Relaxed structures from a DFT study of Cu on Si's site at the Frank partial of interstitial type in Si (Fd-3m)

They can include metastable forms and reference structures, such as a clean host or a free molecule. Learned potentials proposed many of the starting structures, and made any amorphous part.

The defect in the dipole's cell (CuSi623, charge -1), relaxed in r2SCAN:
624
Lattice="20.0514 -20.3168 -0.0005 20.2121 20.3168 -0.0013 0 0 15.3992" pbc="T T T"
Si 25.356 -12.392 0.02
Si 18.646 -9.761 0.015
Si 20.893 -9.013 0.039
Si 14.136 -6.769 0.038
Si 25.554 6.813 0.043
Si 18.797 9.022 0.042
Si 25.574 9.197 0.001
Si 21.045 9.773 0.02
Si 14.335 12.402 0.023
Si 25.372 -10.049 0.061
Si 27.656 -9.519 0.107
Si 27.653 -7.138 0.126
Si 20.919 -6.664 0.081
Si 29.919 -6.558 0.138
Si 23.195 -5.977 0.105
Si 16.37 -5.897 0.066
Si 16.384 -3.517 0.119
Si 11.799 -2.813 0.118
Si 18.662 -2.737 0.133
Cu 27.975 2.742 0.138
Si 21.026 2.751 0.138
Si 23.297 3.532 0.137
Si 16.45 3.605 0.146
Si 23.326 5.915 0.071
Si 16.494 5.981 0.104
Si 9.776 6.562 0.134
Si 18.773 6.67 0.084
Si 12.041 7.144 0.123
Si 12.037 9.526 0.107
Si 14.321 10.058 0.062
Si 29.934 -4.165 0.184
Si 23.244 -3.605 0.15
Si 25.523 -2.895 0.184
Si 18.712 -0.365 0.199
Si 20.987 0.377 0.204
Si 14.164 2.895 0.171
Si 9.757 4.165 0.178
Si 25.565 -0.487 0.32
Si 14.175 0.473 0.283
Si 11.915 -0.295 0.425
Si 27.797 0.346 0.507
Si 8.3 -1.339 1.47
Si 31.36 1.358 1.456
Si 6.013 -1.135 1.594
Si 33.725 -1.11 1.643
Si 33.65 1.153 1.595
Si 19.743 -19.146 1.745
Si 35.835 -1.94 1.733
Si 5.953 1.126 1.652
Si 3.843 1.956 1.735
Si 37.808 1.979 1.726
Si 31.101 3.656 1.734
Si 22.087 18.351 1.729
Si 19.94 19.159 1.746
Si 17.556 -15.996 1.827
Si 19.751 -15.205 1.849
Si 13.072 -13.215 1.847
Si 6.385 -4.766 1.837
Si 8.504 -3.634 1.837
Si 33.255 4.774 1.798
Si 28.838 7.185 1.846
Si 22.129 16.009 1.833
Si 24.116 -16.061 1.866
Si 26.441 -13.251 1.945
Si 19.751 -12.874 1.892
Si 15.256 -12.236 1.876
Si 21.985 -12.146 1.917
Si 15.269 -9.878 1.917
Si 10.805 -9.582 1.877
Si 17.497 -9.021 1.943
Si 10.855 -7.201 1.881
Si 33.327 -4.728 1.898
Si 35.622 -4.241 1.869
Si 26.651 3.552 1.887
Si 6.361 4.74 1.897
Si 26.714 6.003 1.936
Si 22.193 9.033 1.948
Si 28.887 9.57 1.873
Si 24.42 9.895 1.925
Si 17.704 12.156 1.921
Si 24.429 12.251 1.886
Si 19.938 12.885 1.897
Si 26.613 13.225 1.861
Si 13.25 13.262 1.948
Si 19.935 15.217 1.853
Si 28.74 -10.439 2.035
Si 22.007 -9.811 1.961
Si 24.283 -9.185 1.988
Si 31 -7.494 2.047
Si 24.305 -6.823 2.027
Si 17.516 -6.659 1.987
Si 12.976 -6.035 1.966
Si 19.777 -5.885 2.009
Si 12.967 -3.597 2.033
Si 19.914 5.894 2.013
Si 22.175 6.671 1.992
Si 15.388 6.828 2.027
Si 8.694 7.498 2.044
Si 15.409 9.192 1.989
Si 17.684 9.82 1.964
Si 10.956 10.444 2.037
Si 26.585 -6.207 2.056
Si 26.624 -3.804 2.094
Si 19.811 -3.521 2.055
Si 22.097 -2.792 2.075
Si 15.227 -2.737 2.051
Si 22.121 -0.416 2.137
Si 17.57 0.421 2.131
Si 24.423 2.74 2.081
Si 17.591 2.799 2.075
Si 10.792 3.157 2.138
Si 19.877 3.529 2.06
Si 13.07 3.801 2.087
Si 13.107 6.209 2.052
Si 28.907 -3.181 2.161
Si 15.304 -0.341 2.18
Si 24.383 0.339 2.183
Si 28.807 -0.768 2.424
Si 10.878 0.719 2.426
Si 8.827 -0.069 3.333
Si 30.846 0.072 3.32
Si 5.035 -1.926 3.542
Si 34.643 1.938 3.534
Si 32.529 -1.583 3.566
Si 2.881 -1.157 3.643
Si 36.799 1.173 3.64
Si 7.154 1.597 3.571
Si 20.757 -18.343 3.674
Si 16.442 -15.232 3.748
Si 36.838 -1.141 3.656
Si 2.844 1.156 3.659
Si 29.933 4.151 3.725
Si 34.477 4.23 3.718
Si 18.925 18.357 3.674
Si 20.829 -16.001 3.768
Si 23.046 -15.263 3.793
Si 16.424 -12.91 3.797
Si 23.077 -12.949 3.839
Si 18.638 -12.102 3.82
Si 11.95 -10.241 3.804
Si 14.111 -9.17 3.845
Si 9.707 -6.545 3.796
Si 5.181 -4.215 3.752
Si 9.728 -4.153 3.784
Si 32.244 -3.87 3.82
Si 7.446 3.882 3.818
Si 29.973 6.545 3.774
Si 32.111 7.71 3.776
Si 25.582 9.168 3.843
Si 27.743 10.239 3.8
Si 21.05 12.112 3.826
Si 27.785 12.605 3.787
Si 23.262 12.922 3.807
Si 16.613 12.961 3.843
Si 23.225 15.244 3.764
Si 16.641 15.275 3.796
Si 18.857 16.014 3.773
Si 25.356 -12.392 3.871
Si 25.372 -10.05 3.911
Si 18.646 -9.761 3.864
Si 20.894 -9.011 3.889
Si 14.131 -6.777 3.888
Si 20.921 -6.66 3.931
Si 16.365 -5.902 3.916
Si 27.858 2.81 3.878
Si 23.327 5.906 3.917
Si 18.773 6.67 3.935
Si 25.568 6.769 3.868
Si 18.797 9.021 3.893
Si 21.046 9.771 3.87
Si 14.321 10.058 3.913
Si 14.334 12.402 3.873
Si 27.656 -9.52 3.958
Si 27.654 -7.14 3.977
Si 29.922 -6.568 3.995
Si 23.199 -5.972 3.955
Si 29.937 -4.178 4.044
Si 23.244 -3.596 3.997
Si 16.38 -3.521 3.97
Si 25.53 -2.887 4.026
Si 11.799 -2.814 3.968
Si 18.658 -2.741 3.983
Si 21.016 2.747 3.998
Si 14.164 2.894 4.022
Si 23.283 3.526 3.992
Si 16.45 3.604 3.998
Si 9.758 4.165 4.028
Si 16.494 5.981 3.956
Si 9.777 6.562 3.985
Si 12.041 7.144 3.974
Si 12.038 9.525 3.958
Si 25.517 -0.464 4.136
Si 18.707 -0.368 4.051
Si 20.98 0.374 4.054
Si 14.175 0.472 4.133
Si 11.915 -0.296 4.276
Si 27.784 0.291 4.262
Si 8.301 -1.34 5.319
Si 31.379 1.341 5.308
Si 6.014 -1.135 5.444
Si 33.668 1.148 5.439
Si 33.731 -1.114 5.496
Si 5.954 1.127 5.501
Si 19.743 -19.145 5.595
Si 35.841 -1.943 5.583
Si 3.844 1.956 5.584
Si 37.808 1.98 5.574
Si 31.158 3.641 5.64
Si 22.085 18.352 5.577
Si 19.938 19.16 5.594
Si 24.119 -16.061 5.714
Si 17.547 -15.995 5.668
Si 19.745 -15.204 5.693
Si 13.07 -13.214 5.699
Si 19.751 -12.873 5.74
Si 15.255 -12.236 5.726
Si 10.806 -9.581 5.73
Si 10.854 -7.2 5.731
Si 6.387 -4.771 5.685
Si 33.328 -4.728 5.748
Si 35.623 -4.243 5.719
Si 8.504 -3.636 5.685
Si 6.363 4.74 5.746
Si 33.284 4.775 5.661
Si 28.837 7.201 5.717
Si 28.884 9.582 5.727
Si 24.433 12.241 5.732
Si 19.938 12.885 5.747
Si 26.615 13.219 5.707
Si 19.934 15.217 5.702
Si 22.128 16.011 5.682
Si 26.442 -13.251 5.795
Si 21.986 -12.144 5.766
Si 15.268 -9.878 5.767
Si 22.009 -9.809 5.81
Si 24.285 -9.181 5.838
Si 17.497 -9.021 5.792
Si 17.517 -6.658 5.837
Si 12.975 -6.035 5.816
Si 26.717 6.032 5.803
Si 22.181 6.667 5.841
Si 22.196 9.029 5.797
Si 15.409 9.192 5.84
Si 17.684 9.82 5.814
Si 24.427 9.881 5.768
Si 17.704 12.156 5.77
Si 13.251 13.262 5.798
Si 28.74 -10.439 5.886
Si 31.001 -7.496 5.903
Si 24.308 -6.817 5.876
Si 26.588 -6.198 5.904
Si 19.779 -5.883 5.859
Si 26.623 -3.79 5.943
Si 12.966 -3.598 5.883
Si 19.813 -3.519 5.904
Si 22.101 -2.788 5.926
Si 15.226 -2.738 5.902
Si 24.462 2.745 5.911
Si 17.589 2.798 5.931
Si 19.875 3.528 5.918
Si 26.724 3.593 5.855
Si 13.071 3.801 5.938
Si 19.917 5.892 5.863
Si 13.108 6.208 5.902
Si 15.388 6.828 5.877
Si 8.694 7.498 5.894
Si 10.956 10.443 5.889
Si 28.902 -3.147 5.995
Si 22.126 -0.411 5.986
Si 15.303 -0.342 6.032
Si 24.393 0.348 6.039
Si 17.569 0.421 5.983
Si 10.792 3.157 5.989
Si 28.808 -0.704 6.281
Si 10.879 0.719 6.276
Si 8.827 -0.069 7.182
Si 30.861 0.083 7.184
Si 5.036 -1.926 7.389
Si 32.535 -1.583 7.419
Si 7.154 1.596 7.421
Si 34.646 1.937 7.387
Si 20.758 -18.343 7.523
Si 2.881 -1.158 7.492
Si 36.84 -1.142 7.508
Si 2.844 1.155 7.508
Si 36.802 1.172 7.489
Si 18.927 18.356 7.524
Si 20.831 -16 7.611
Si 23.048 -15.262 7.639
Si 16.456 -15.23 7.601
Si 16.426 -12.908 7.646
Si 9.707 -6.543 7.646
Si 5.182 -4.215 7.599
Si 9.727 -4.152 7.633
Si 29.96 4.159 7.61
Si 34.496 4.229 7.578
Si 29.982 6.551 7.637
Si 32.118 7.715 7.631
Si 27.784 12.61 7.638
Si 23.225 15.243 7.61
Si 16.642 15.275 7.647
Si 18.858 16.014 7.622
Si 23.078 -12.948 7.687
Si 25.358 -12.39 7.72
Si 18.64 -12.1 7.669
Si 11.952 -10.237 7.657
Si 18.648 -9.759 7.713
Si 14.114 -9.168 7.696
Si 20.896 -9.009 7.738
Si 14.133 -6.775 7.738
Si 32.245 -3.868 7.671
Si 7.444 3.881 7.668
Si 25.569 6.776 7.735
Si 18.798 9.02 7.742
Si 25.583 9.173 7.698
Si 21.047 9.77 7.718
Si 27.742 10.245 7.655
Si 21.05 12.111 7.674
Si 14.335 12.402 7.723
Si 23.262 12.921 7.65
Si 16.614 12.961 7.692
Si 25.373 -10.047 7.76
Si 27.658 -9.516 7.807
Si 27.654 -7.133 7.827
Si 20.923 -6.658 7.781
Si 29.918 -6.549 7.84
Si 23.202 -5.968 7.805
Si 16.368 -5.9 7.766
Si 23.246 -3.591 7.849
Si 16.383 -3.519 7.819
Si 11.799 -2.814 7.818
Si 18.662 -2.738 7.834
Si 21.042 2.75 7.843
Si 27.89 2.825 7.831
Si 23.324 3.529 7.84
Si 23.332 5.909 7.772
Si 16.496 5.98 7.805
Si 9.776 6.562 7.835
Si 18.776 6.669 7.784
Si 12.041 7.142 7.824
Si 12.038 9.523 7.809
Si 14.321 10.058 7.762
Si 29.932 -4.149 7.89
Si 25.532 -2.881 7.88
Si 18.713 -0.365 7.9
Si 20.99 0.377 7.906
Si 14.165 2.895 7.875
Si 16.451 3.604 7.852
Si 9.756 4.165 7.878
Si 25.521 -0.457 7.997
Si 14.175 0.473 7.984
Si 11.915 -0.295 8.126
Si 27.782 0.307 8.143
Si 8.3 -1.338 9.169
Si 31.387 1.35 9.174
Si 6.012 -1.135 9.293
Si 33.674 1.149 9.295
Si 19.745 -19.147 9.444
Si 35.842 -1.943 9.434
Si 33.731 -1.114 9.351
Si 5.953 1.126 9.351
Si 3.843 1.956 9.434
Si 37.81 1.979 9.425
Si 22.088 18.35 9.426
Si 19.941 19.159 9.444
Si 17.568 -15.995 9.514
Si 19.76 -15.203 9.54
Si 6.385 -4.765 9.533
Si 8.503 -3.634 9.534
Si 31.183 3.651 9.516
Si 33.305 4.781 9.518
Si 22.13 16.008 9.53
Si 24.115 -16.061 9.564
Si 26.441 -13.251 9.644
Si 13.079 -13.209 9.553
Si 19.755 -12.871 9.589
Si 15.262 -12.232 9.576
Si 21.989 -12.142 9.615
Si 15.273 -9.875 9.617
Si 10.809 -9.575 9.582
Si 17.501 -9.017 9.642
Si 10.856 -7.196 9.581
Si 33.327 -4.727 9.6
Si 35.623 -4.244 9.568
Si 6.36 4.74 9.595
Si 28.846 7.21 9.579
Si 22.196 9.03 9.647
Si 28.888 9.59 9.581
Si 24.422 9.893 9.615
Si 17.704 12.156 9.62
Si 24.429 12.25 9.579
Si 19.939 12.885 9.595
Si 26.612 13.226 9.556
Si 13.25 13.263 9.647
Si 19.936 15.216 9.551
Si 28.739 -10.438 9.735
Si 22.011 -9.807 9.66
Si 24.286 -9.178 9.688
Si 30.999 -7.492 9.746
Si 24.309 -6.814 9.727
Si 17.52 -6.655 9.687
Si 12.977 -6.032 9.666
Si 19.782 -5.879 9.709
Si 12.968 -3.595 9.733
Si 19.919 5.893 9.713
Si 26.724 6.048 9.675
Si 22.182 6.667 9.694
Si 15.387 6.828 9.726
Si 8.693 7.499 9.744
Si 15.409 9.192 9.689
Si 17.684 9.82 9.663
Si 10.955 10.446 9.735
Si 26.589 -6.194 9.756
Si 26.625 -3.784 9.798
Si 19.817 -3.515 9.755
Si 22.106 -2.783 9.779
Si 15.229 -2.736 9.751
Si 22.133 -0.406 9.84
Si 17.576 0.422 9.834
Si 17.603 2.799 9.778
Si 24.482 2.753 9.782
Si 10.79 3.157 9.838
Si 19.897 3.529 9.767
Si 26.742 3.614 9.789
Si 13.068 3.801 9.788
Si 13.107 6.208 9.752
Si 28.903 -3.137 9.855
Si 15.308 -0.34 9.882
Si 24.401 0.355 9.903
Si 10.877 0.719 10.125
Si 28.807 -0.693 10.16
Si 8.826 -0.069 11.032
Si 30.865 0.092 11.047
Si 5.035 -1.926 11.24
Si 34.65 1.939 11.243
Si 32.532 -1.582 11.273
Si 2.88 -1.158 11.342
Si 36.804 1.17 11.34
Si 7.153 1.596 11.271
Si 20.756 -18.343 11.374
Si 16.484 -15.226 11.443
Si 36.843 -1.143 11.358
Si 2.843 1.155 11.358
Si 34.536 4.233 11.419
Si 18.929 18.355 11.374
Si 20.828 -16.001 11.466
Si 23.045 -15.263 11.492
Si 16.435 -12.905 11.495
Si 23.077 -12.949 11.538
Si 18.646 -12.097 11.518
Si 11.957 -10.231 11.508
Si 14.117 -9.164 11.545
Si 9.707 -6.537 11.495
Si 5.182 -4.215 11.451
Si 9.727 -4.148 11.482
Si 32.243 -3.868 11.522
Si 7.443 3.882 11.518
Si 29.988 4.17 11.482
Si 29.992 6.561 11.498
Si 32.126 7.722 11.483
Si 25.577 9.196 11.545
Si 27.74 10.259 11.504
Si 21.05 12.113 11.524
Si 27.783 12.62 11.485
Si 23.262 12.922 11.502
Si 16.614 12.961 11.541
Si 23.225 15.244 11.461
Si 16.642 15.274 11.496
Si 18.859 16.013 11.471
Si 25.356 -12.391 11.569
Si 25.372 -10.048 11.61
Si 18.651 -9.756 11.563
Si 20.899 -9.007 11.588
Si 14.135 -6.771 11.587
Si 20.925 -6.655 11.631
Si 16.37 -5.897 11.615
Si 23.335 5.915 11.627
Si 18.774 6.67 11.633
Si 25.56 6.81 11.584
Si 18.797 9.022 11.591
Si 21.046 9.772 11.568
Si 14.321 10.059 11.611
Si 14.335 12.402 11.573
Si 27.656 -9.517 11.656
Si 27.654 -7.135 11.676
Si 29.919 -6.556 11.685
Si 23.204 -5.965 11.656
Si 29.933 -4.161 11.74
Si 23.251 -3.588 11.702
Si 16.386 -3.516 11.669
Si 25.537 -2.876 11.737
Si 11.799 -2.812 11.667
Si 18.665 -2.735 11.684
Si 21.059 2.754 11.701
Si 14.165 2.895 11.721
Si 23.351 3.535 11.713
Si 16.451 3.605 11.695
Si 9.755 4.165 11.728
Si 16.495 5.981 11.654
Si 9.776 6.563 11.684
Si 12.04 7.144 11.672
Si 12.037 9.526 11.656
Si 18.721 -0.362 11.752
Si 21.001 0.381 11.763
Si 14.175 0.473 11.832
Si 27.917 2.852 11.785
Si 25.529 -0.45 11.861
Si 11.915 -0.294 11.975
Si 27.788 0.316 12.035
Si 8.3 -1.339 13.019
Si 31.382 1.365 13.035
Si 6.012 -1.135 13.144
Si 33.668 1.148 13.146
Si 33.734 -1.114 13.202
Si 5.953 1.126 13.201
Si 19.743 -19.146 13.295
Si 35.843 -1.944 13.283
Si 3.843 1.956 13.284
Si 37.807 1.979 13.276
Si 33.351 4.792 13.348
Si 22.087 18.35 13.277
Si 19.94 19.159 13.295
Si 24.115 -16.061 13.415
Si 17.557 -15.996 13.375
Si 19.752 -15.205 13.397
Si 13.094 -13.201 13.4
Si 19.752 -12.873 13.441
Si 15.271 -12.226 13.424
Si 10.813 -9.563 13.431
Si 10.857 -7.188 13.43
Si 6.385 -4.766 13.385
Si 33.328 -4.728 13.449
Si 35.623 -4.244 13.418
Si 8.504 -3.634 13.385
Si 31.251 3.675 13.364
Si 6.36 4.74 13.446
Si 28.854 7.247 13.429
Si 28.891 9.614 13.427
Si 24.428 12.252 13.432
Si 19.939 12.885 13.446
Si 26.614 13.225 13.41
Si 19.935 15.216 13.401
Si 22.13 16.009 13.381
Si 26.441 -13.251 13.494
Si 21.986 -12.145 13.466
Si 15.277 -9.87 13.467
Si 22.009 -9.81 13.51
Si 24.284 -9.182 13.537
Si 17.504 -9.014 13.491
Si 17.522 -6.652 13.536
Si 12.979 -6.029 13.516
Si 26.726 6.109 13.516
Si 22.176 6.672 13.543
Si 22.193 9.034 13.496
Si 15.409 9.192 13.538
Si 17.684 9.821 13.513
Si 24.42 9.897 13.47
Si 17.704 12.156 13.47
Si 13.25 13.262 13.497
Si 28.739 -10.439 13.584
Si 30.999 -7.492 13.596
Si 24.308 -6.82 13.577
Si 26.587 -6.199 13.604
Si 19.784 -5.877 13.559
Si 26.631 -3.794 13.649
Si 12.968 -3.593 13.582
Si 19.821 -3.511 13.605
Si 22.11 -2.779 13.63
Si 15.229 -2.735 13.601
Si 17.594 2.799 13.622
Si 19.88 3.53 13.607
Si 13.07 3.801 13.636
Si 19.915 5.894 13.561
Si 13.107 6.209 13.6
Si 15.387 6.828 13.575
Si 8.693 7.499 13.593
Si 10.955 10.446 13.585
Si 28.909 -3.143 13.694
Si 22.153 -0.397 13.695
Si 15.305 -0.34 13.73
Si 17.572 0.422 13.68
Si 24.536 2.772 13.666
Si 10.791 3.157 13.687
Si 26.803 3.725 13.745
Si 24.43 0.363 13.779
Si 28.782 -0.715 14.043
Si 10.878 0.719 13.975
Si 8.826 -0.069 14.882
Si 30.839 0.083 14.888
Si 5.035 -1.926 15.091
Si 32.52 -1.58 15.114
Si 7.153 1.597 15.121
Si 34.643 1.938 15.094
Si 20.757 -18.343 15.224
Si 2.88 -1.158 15.193
Si 36.841 -1.142 15.208
Si 2.843 1.155 15.209
Si 36.799 1.172 15.191
Si 29.886 4.181 15.183
Si 18.927 18.356 15.225
Si 20.828 -16.001 15.318
Si 23.045 -15.263 15.343
Si 16.461 -15.231 15.308
Si 16.428 -12.909 15.349
Si 9.707 -6.54 15.347
Si 5.182 -4.215 15.302
Si 9.727 -4.15 15.334
Si 34.505 4.23 15.288
Si 30.022 6.543 15.317
Si 32.128 7.734 15.322
Si 27.784 12.616 15.34
Si 23.225 15.244 15.313
Si 16.642 15.275 15.347
Si 18.858 16.013 15.322
Si 23.077 -12.949 15.388
Si 18.64 -12.101 15.37
Si 11.963 -10.225 15.353
Si 14.119 -9.159 15.394
Si 32.244 -3.868 15.369
Si 7.444 3.882 15.367
Si 27.741 10.254 15.357
Si 21.049 12.113 15.375
Si 23.262 12.923 15.355
Si 16.614 12.961 15.392
